Simulation summary

* HBr on Al-terminated γ-TiAl(110): detailed balance with unit sticking on optB88-vdW//rev-vdW-DF2 (remark: the same calculation in rev-vdW-DF2 missed its lab check on binding energies) log10 of the desorption rate constant in s⁻¹ (200 °C) 11.2, log10 of the desorption rate constant in s⁻¹ (300 °C) 11.7, log10 of the desorption rate constant in s⁻¹ (400 °C) 12.0
* Hhfac adsorbed on Al-terminated θ-CuAl2(001), Hhfac: hexafluoroacetylacetone (enol): detailed balance with unit sticking on optB88-vdW//rev-vdW-DF2 (remark: the same calculation in rev-vdW-DF2 missed its lab check on binding energies) log10 of the desorption rate constant in s⁻¹ (200 °C) -15.4, log10 of the desorption rate constant in s⁻¹ (300 °C) -9.3, log10 of the desorption rate constant in s⁻¹ (400 °C) -5.1
* Zn(C₂H₅)(acac)/Mo(110), acac: acetylacetonate: detailed balance with unit sticking on r2SCAN+rVV10//rev-vdW-DF2 (remark: the same calculation in rev-vdW-DF2 missed its lab check on binding energies; some starts fell apart, so it may be short-lived) log10 of the desorption rate constant in s⁻¹ (200 °C) -22.8, log10 of the desorption rate constant in s⁻¹ (300 °C) -15.4, log10 of the desorption rate constant in s⁻¹ (400 °C) -10.2
* adsorbed AlBr₂Cl on Al/Sc-terminated Al₃Sc(111): detailed balance with unit sticking on RPBE//rev-vdW-DF2 (remark: the same calculation in rev-vdW-DF2 missed its lab check on binding energies) log10 of the desorption rate constant in s⁻¹ (200 °C) 6.2, log10 of the desorption rate constant in s⁻¹ (300 °C) 7.9, log10 of the desorption rate constant in s⁻¹ (400 °C) 9.1
* WOI₂/W(110): detailed balance with unit sticking on rev-vdW-DF2 (remark: this method missed its lab check on binding energies; some starts fell apart, so it may be short-lived) log10 of the desorption rate constant in s⁻¹ (200 °C) -45.9, log10 of the desorption rate constant in s⁻¹ (300 °C) -34.6, log10 of the desorption rate constant in s⁻¹ (400 °C) -26.7
* AlF2I adsorbed on Al/Ir-terminated IrAl(110): detailed balance with unit sticking on RPBE//rev-vdW-DF2 (remark: the same calculation in rev-vdW-DF2 missed its lab check on binding energies; a pose with a barely broken bond is lower; some starts fell apart, so it may be short-lived) log10 of the desorption rate constant in s⁻¹ (200 °C) 0.0, log10 of the desorption rate constant in s⁻¹ (300 °C) 3.0, log10 of the desorption rate constant in s⁻¹ (400 °C) 5.0
* CH₃CH₂CH₃ on tetragonal MoSi₂(112) with Si termination: detailed balance with unit sticking on r2SCAN+rVV10//rev-vdW-DF2 (remark: the same calculation in rev-vdW-DF2 missed its lab check on binding energies) log10 of the desorption rate constant in s⁻¹ (200 °C) 12.0, log10 of the desorption rate constant in s⁻¹ (300 °C) 12.5, log10 of the desorption rate constant in s⁻¹ (400 °C) 12.7
* C₆H₆/Ru(101̄5): detailed balance with unit sticking on rev-vdW-DF2 (remark: this method missed its lab check on binding energies) log10 of the desorption rate constant in s⁻¹ (200 °C) -10.4, log10 of the desorption rate constant in s⁻¹ (300 °C) -5.7, log10 of the desorption rate constant in s⁻¹ (400 °C) -2.5
* AlH2(iPr-amd) adsorbed on Cu(111), iPr-amd: N,N'-diisopropylacetamidinate: detailed balance with unit sticking on r2SCAN+rVV10//rev-vdW-DF2 (remark: the same calculation in rev-vdW-DF2 missed its lab check on binding energies; some starts fell apart, so it may be short-lived) log10 of the desorption rate constant in s⁻¹ (200 °C) -5.7, log10 of the desorption rate constant in s⁻¹ (300 °C) -1.6, log10 of the desorption rate constant in s⁻¹ (400 °C) 1.3
* adsorbed HCp on the (100) surface of TiN terminated by both nitrogen and titanium: detailed balance with unit sticking on optB88-vdW//rev-vdW-DF2 (remark: the same calculation in rev-vdW-DF2 missed its lab check on binding energies) log10 of the desorption rate constant in s⁻¹ (200 °C) 8.5, log10 of the desorption rate constant in s⁻¹ (300 °C) 9.8, log10 of the desorption rate constant in s⁻¹ (400 °C) 10.7
* TiCpCl3 adsorbed on Si-terminated C54-TiSi2(111): detailed balance with unit sticking on r2SCAN+rVV10//rev-vdW-DF2 (remark: the same calculation in rev-vdW-DF2 missed its lab check on binding energies) log10 of the desorption rate constant in s⁻¹ (200 °C) 11.3, log10 of the desorption rate constant in s⁻¹ (300 °C) 12.2, log10 of the desorption rate constant in s⁻¹ (400 °C) 12.9
* cyclo-[CH₂CH₂CH₂CH₂CHCH] on Si-terminated Mo₃Si(110): detailed balance with unit sticking on r2SCAN+rVV10//rev-vdW-DF2 (remark: the same calculation in rev-vdW-DF2 missed its lab check on binding energies) log10 of the desorption rate constant in s⁻¹ (200 °C) 9.6, log10 of the desorption rate constant in s⁻¹ (300 °C) 10.7, log10 of the desorption rate constant in s⁻¹ (400 °C) 11.5
* adsorbed HCHO on Si-terminated TaSi₂(101̄2): detailed balance with unit sticking on r2SCAN+rVV10//rev-vdW-DF2 (remark: the same calculation in rev-vdW-DF2 missed its lab check on binding energies; the surface itself rearranges) log10 of the desorption rate constant in s⁻¹ (200 °C) -4.8, log10 of the desorption rate constant in s⁻¹ (300 °C) -0.9, log10 of the desorption rate constant in s⁻¹ (400 °C) 1.8
* AlH₂(1,1,1,5,5,5-hexafluoro-2,4-pentanedionate) on the Rh(111) surface, hfac: hexafluoroacetylacetonate: detailed balance with unit sticking on rev-vdW-DF2 (remark: this method missed its lab check on binding energies; some starts fell apart, so it may be short-lived) log10 of the desorption rate constant in s⁻¹ (200 °C) -13.1, log10 of the desorption rate constant in s⁻¹ (300 °C) -7.4, log10 of the desorption rate constant in s⁻¹ (400 °C) -3.4
* adsorbed HN(CH₃)₂ on Si-terminated CoSi₂(111): detailed balance with unit sticking on optB88-vdW//rev-vdW-DF2 (remark: the same calculation in rev-vdW-DF2 missed its lab check on binding energies) log10 of the desorption rate constant in s⁻¹ (200 °C) 4.8, log10 of the desorption rate constant in s⁻¹ (300 °C) 6.8, log10 of the desorption rate constant in s⁻¹ (400 °C) 8.3
* adsorbed SiF₃CH₃ on Si-terminated NbSi₂(101̄2): detailed balance with unit sticking on r2SCAN+rVV10//rev-vdW-DF2 (remark: the same calculation in rev-vdW-DF2 missed its lab check on binding energies) log10 of the desorption rate constant in s⁻¹ (200 °C) 12.4, log10 of the desorption rate constant in s⁻¹ (300 °C) 12.8, log10 of the desorption rate constant in s⁻¹ (400 °C) 13.1
* NiCp2 adsorbed on Ni(111): detailed balance with unit sticking on r2SCAN+rVV10//rev-vdW-DF2 (remark: the same calculation in rev-vdW-DF2 missed its lab check on binding energies) log10 of the desorption rate constant in s⁻¹ (200 °C) 0.0, log10 of the desorption rate constant in s⁻¹ (300 °C) 2.9, log10 of the desorption rate constant in s⁻¹ (400 °C) 5.0
* AlH₂F/Ir(111): detailed balance with unit sticking on optB88-vdW//rev-vdW-DF2 (remark: the same calculation in rev-vdW-DF2 missed its lab check on binding energies; a bond is so stretched that an adsorbate may be little more than its pieces) log10 of the desorption rate constant in s⁻¹ (200 °C) -23.5, log10 of the desorption rate constant in s⁻¹ (300 °C) -16.5, log10 of the desorption rate constant in s⁻¹ (400 °C) -11.6
* SiI₃OCH(CH₂N(CH₃)₂)(CH₃) adsorbed on a silicon-terminated NiSi₂(111) slab: detailed balance with unit sticking on rev-vdW-DF2 (remark: this method missed its lab check on binding energies) log10 of the desorption rate constant in s⁻¹ (200 °C) 6.3, log10 of the desorption rate constant in s⁻¹ (300 °C) 8.6, log10 of the desorption rate constant in s⁻¹ (400 °C) 10.2
* Al(iPr-amd)I2 on the Al/Co-terminated CoAl(110) surface, iPr-amd: N,N'-diisopropylacetamidinate: detailed balance with unit sticking on RPBE//rev-vdW-DF2 (remark: the same calculation in rev-vdW-DF2 missed its lab check on binding energies; an adsorbate has partly split) log10 of the desorption rate constant in s⁻¹ (200 °C) 4.1, log10 of the desorption rate constant in s⁻¹ (300 °C) 6.7, log10 of the desorption rate constant in s⁻¹ (400 °C) 8.5
* Al(N(CH₃)₂)3 on Al-terminated Al₃Ta(110): detailed balance with unit sticking on RPBE//rev-vdW-DF2 (remark: the same calculation in rev-vdW-DF2 missed its lab check on binding energies) log10 of the desorption rate constant in s⁻¹ (200 °C) 8.2, log10 of the desorption rate constant in s⁻¹ (300 °C) 10.2, log10 of the desorption rate constant in s⁻¹ (400 °C) 11.6
* adsorbed H₂O on Al/Ni-terminated NiAl(110): detailed balance with unit sticking on r2SCAN+rVV10//rev-vdW-DF2 (remark: the same calculation in rev-vdW-DF2 missed its lab check on binding energies) log10 of the desorption rate constant in s⁻¹ (200 °C) 8.9, log10 of the desorption rate constant in s⁻¹ (300 °C) 9.9, log10 of the desorption rate constant in s⁻¹ (400 °C) 10.6
* adsorbed AlCl₃ on Al-terminated RuAl(100): detailed balance with unit sticking on RPBE//rev-vdW-DF2 (remark: the same calculation in rev-vdW-DF2 missed its lab check on binding energies) log10 of the desorption rate constant in s⁻¹ (200 °C) 0.0, log10 of the desorption rate constant in s⁻¹ (300 °C) 2.9, log10 of the desorption rate constant in s⁻¹ (400 °C) 4.9
* CH₃I on tetragonal WSi₂(112) with Si termination: detailed balance with unit sticking on rev-vdW-DF2 (remark: this method missed its lab check on binding energies) log10 of the desorption rate constant in s⁻¹ (200 °C) 9.8, log10 of the desorption rate constant in s⁻¹ (300 °C) 10.6, log10 of the desorption rate constant in s⁻¹ (400 °C) 11.1